Simulation summary

According to G0W0@ωB97X-D3(BJ)//ωB97X-D3(BJ), gaseous HfCl4(NHMe2) (name: tetrachloro(dimethylamine)hafnium) (remark: not checked against measurements) has a binding energy of occupied level 13 (counted from the highest, with levels of like energy grouped) of 17.1 eV, a binding energy of occupied level 14 (counted from the highest, with levels of like energy grouped) of 18.2 eV, a binding energy of occupied level 15 (counted from the highest, with levels of like energy grouped) of 22.4 eV, a binding energy of occupied level 16 (counted from the highest, with levels of like energy grouped) of 24.1 eV, a binding energy of occupied level 17 (counted from the highest, with levels of like energy grouped) of 24.1 eV and a binding energy of occupied level 18 (counted from the highest, with levels of like energy grouped) of 24.5 eV.
At the G0W0@ωB97X-D3(BJ)//ωB97X-D3(BJ) level, gaseous Sr(C5Me5) (name: (pentamethylcyclopentadienyl)strontium) (remark: not checked against measurements) shows a binding energy of occupied level 13 (counted from the highest, with levels of like energy grouped) of 19.6 eV, a binding energy of occupied level 14 (counted from the highest, with levels of like energy grouped) of 22.6 eV, a binding energy of occupied level 15 (counted from the highest, with levels of like energy grouped) of 23.9 eV and a binding energy of occupied level 16 (counted from the highest, with levels of like energy grouped) of 26.2 eV.
According to G0W0@ωB97X-D3(BJ)//ωB97X-D3(BJ), gaseous SiMe2(OEt)2 (name: diethoxydimethylsilane) has a binding energy of occupied level 13 (counted from the highest, with levels of like energy grouped) of 16.3 eV, a binding energy of occupied level 14 (counted from the highest, with levels of like energy grouped) of 16.6 eV and a binding energy of occupied level 15 (counted from the highest, with levels of like energy grouped) of 17.5 eV.
According to G0W0@ωB97X-D3(BJ)//ωB97X-D3(BJ), gaseous IrCl4 (name: iridium tetrachloride) (remark: not checked against measurements) has a binding energy of occupied level 13 (counted from the highest, with levels of like energy grouped) of 14.6 eV, a binding energy of occupied level 14 (counted from the highest, with levels of like energy grouped) of 14.7 eV, a binding energy of occupied level 15 (counted from the highest, with levels of like energy grouped) of 15.6 eV, a binding energy of occupied level 16 (counted from the highest, with levels of like energy grouped) of 15.6 eV, a binding energy of occupied level 17 (counted from the highest, with levels of like energy grouped) of 16.0 eV and a binding energy of occupied level 18 (counted from the highest, with levels of like energy grouped) of 16.0 eV.